First-principles data

Task: estimate the r²SCAN+SOC result for tetragonal LiIrSn4 (space group No. 140) (remark: The undoped crystal's own electrons and holes change the coefficient by 10 μV/K or more up to 10²¹ per cm³ at 300 K, up to 10²¹ at 600 K and up to 10²¹ at 900 K, and the second set's often at heavier doping and lower temperature too. Those values, of which some even have their sign reversed, hang on the overlap, and on giving electrons and holes the same relaxation time. HSE06 gives these bands no gap).
Answer: undoped thermopower S at 300 K with relaxation time inversely proportional to the DOS -2 μV/K, undoped thermopower S at 600 K with relaxation time inversely proportional to the DOS 16 μV/K and undoped thermopower S at 900 K with relaxation time inversely proportional to the DOS 28 μV/K

Task: estimate the r²SCAN+SOC result for monoclinic Ag3SiP7 (space group No. 11) (remark: The undoped crystal's own electrons and holes change the coefficient by 10 μV/K or more up to 10¹⁸ per cm³ at 600 K and up to 10¹⁹ at 900 K, and the second set's often at heavier doping and lower temperature too. Those values hang on the gap, and on giving electrons and holes the same relaxation time. r2SCAN usually makes a gap too narrow. HSE06 gives these bands a gap of 0.96 eV).
Answer: undoped thermopower S at 300 K with relaxation time inversely proportional to the DOS -525 μV/K, undoped thermopower S at 600 K with relaxation time inversely proportional to the DOS -196 μV/K and undoped thermopower S at 900 K with relaxation time inversely proportional to the DOS -94 μV/K